DFT results

RhIrMnTa (I-4m2), neutral Vac(Mn) center, 32 atoms per supercell by PBEsol → avg. 1NN radial relaxation around the defect (+ outward, − inward) -0.026 Å, maximum atomic displacement in the host lattice 0.135 Å
CoAuF6 (P-1) by HSE06 → largest single-site spin moment (m_max) 3.173 Bohr magnetons
NiRbC2N2Br (I4/mmm), neutral Vac(Ni) center (next to 4 N), 28 atoms per supercell by r2SCAN+rVV10 (remark: doubtful: the cell isn't fully relaxed) → net μ_spin per cell 2 Bohr magnetons, largest single-site spin moment (m_max) 1.571 Bohr magnetons
MoW3S4Te4 (Cm), two-dimensional structure, 1L nanosheet by r2SCAN+rVV10 → cleavage energy Ecl 0.30 J m⁻²
AlAsO4 (Cmmm), (1 0 0) slab, 6.0 Å thick film by PBEsol → ionization potential 7.99 eV
FeCo5Zn2 (I4/mmm) by PET-OMat-S (machine-learned potential) (remark: without LO-TO splitting) → highest phonon wavenumber at q = 0 (without LO–TO splitting) 272 cm^-1
Ir3Ge (I4/mcm), (101) surface, 4.4 Å film by HSE06 → electronic DOS in a window of about ±0.2 eV centered on the Fermi energy 0.528 states/eV per atom
Ni5CoRh4 (C2/m), (1 0 0) slab, 12.8 Å thick film by r2SCAN+rVV10 → vacuum work function 4.56 eV
Ba2GaSn6 (Fm-3m), Ge substituting for Ga, 1 in 4 by SCAN+rVV10 → electronic DOS in a window of about ±0.4 eV centered on the Fermi energy 0.484 states/eV per atom
L12 NbRu3 (Pm-3m), Sc substituting for Nb, 1 in 8 by OFR2 (remark: doubtful: it includes the strain energy of another functional's geometry) → substitution energy 0.47 eV
Cu2NiIr (P4mm) by r2SCAN+rVV10 → volume 11.9 A^3/atom
Ni6Pt (R-3) by HSE06 → computed band-gap energy 0.00 eV